DFT-r2SCAN gives Cu2ZnSnS3Se in Cc (+2% biaxial strain in the (001) plane) a lattice constant a of 11.15 Å, a lattice constant b of 7.968 Å, a lattice constant c of 7.643 Å, a density of 4.759 g/cm³, a mean distance to the nearest neighbour of 2.336 Å and a shortest distance from Se to its first shell of neighbours of 2.456 Å.

DFT-HSE06 predicts that rhombohedral Ba2 Bi1 Br1 in R-3m has a bulk modulus of 20 GPa.

r2SCAN+rVV10 gives CH3N3O2S in P-1 (+3% uniaxial strain along [001], other dimensions held) a mean electron effective mass of 4.90 m_e.

SevenNet-0 (machine-learned potential) predicts that NaClF in I4/mmm has a formation energy of -1.75 eV/atom.

WC predicts that monoclinic In1 S2 Sc4 Se1 in P2/m has a density of states within about 0.2 eV of the Fermi level of 0.497 states/eV per atom.

GFN1-xTB (tight binding) gives monoclinic Ge1 Si7 in Cm ((010) in-plane biaxial strain of -0.8%) a volume of 22.0 Å³/atom.

PET-OMAD-S+D3(BJ) (machine-learned potential) predicts that Hf2N2BrI in Pmm2 has a shear modulus (Hill average) of 34.38 GPa, a Young's modulus (Hill average) of 84.26 GPa and a Poisson's ratio (Hill average) of 0.226.

DFT-PBEsol predicts that an ultrathin sheet of Sb3 Sc1 Se4 Te2 (in-plane uniaxial ε = +1%, ⊥ shortest lattice translation) (remark: doubtful) has an electron affinity of 4.83 eV.

DD-RSH-CAM predicts that triclinic Al4 Ca1 Cd4 N8 Sr1 in P1 has a computed band gap of 1.82 eV.

DFT-r2SCAN predicts that tetragonal Pu1 Rh2 Si2 in I4/mmm (remark: not the ground state; doubtful: the cells may be in different spin or electronic states, so their differences needn't come from the stated change) has a density of states within about 0.2 eV of the Fermi level of 0.861 states/eV per atom, a spin polarisation near the Fermi level of 54.79 % and a largest spin moment on one atom of 5.053 μB.

rVV10 predicts that triclinic C2H9N5S7 in P-1 has a shear modulus (Hill average) of 4.60 GPa, a Young's modulus (Hill average) of 12.59 GPa and a Poisson's ratio (Hill average) of 0.368.

DFT-r2SCAN predicts that Mg6Rh2Pt in P-3m1 (+1% biaxial strain in the (0001) plane) has a strain normal to the (0001) plane of -0.562 %.